cubic boron antimonide by r2SCAN+D4 => theoretical energy band gap 0.8 eV